Calculated properties

Formula  Space group  Case  Theory  Ground-state Bader charge of Al [e]  Δq_Bader(Al) relative to the pristine bulk [e]
α-aluminium oxide  R-3c, no. 167  chlorine-oxygen pair (Cl_O–O_i), charge +1, atom: Al with 5 O at 1.76 to 2.04 Å and 1 Cl at 2.30 Å, 2.3 Å from the defect  r2SCAN meta-GGA  2.50  -0.01